Calculated properties

formula  symmetry  method  result
Ba3PdGe2  Cmcm, orthorhombic  r²SCAN  ΔH_f -0.67 eV per atom
CaCN2  P63/mmc  r²SCAN+rVV10  G 15 GPa; modulus of elasticity 43 GPa
SrTiSiO5(001) slab  P2_1/c, monoclinic  r²SCAN  specific surface energy 0.58 J/m^2
Cu2CdSiSe4  I-42m, tetragonal  r²SCAN  G 26 GPa; modulus of elasticity 69 GPa
Rb4Sc14Se14S7  C2/m, monoclinic  r²SCAN  mean atomic volume 25.5 Å^3/atom
AgCu2TaS4  P-42m  r²SCAN  mean atomic volume 22.9 Å^3/atom
LuSc2Ge3  Cmcm  r²SCAN  ρ 6.78 g/cc; energy above the lowest-energy combination of other phases 6 meV atom⁻¹; E_coh per atom 4.89 eV per atom; electronic density of states at the Fermi level N(E_F) 0.44 per eV per atom
LiAl2TaW2N6  Cmc2_1, orthorhombic  DD-RSH-CAM with spin-orbit coupling  offset of the lowest direct gap above the band gap calculated with DD-RSH-CAM 0.28 eV